clean Cu(111), reaction Ta(NtBu)(NMe2)3 → Ta(NtBu)(NMe2)2* + NMe2* (Ta(NtBu)(NMe2)3 = (tert-butylimido)tris(dimethylamido)tantalum), in-plane cell area 1.48 nm² / r2SCAN+rVV10 / transition-state Bader charge of the reacting Cu atom: 0.16 e / transition-state Bader charge of the reacting Ta atom: 2.25 e / transition-state Bader charge of the reacting N atom: -1.14 e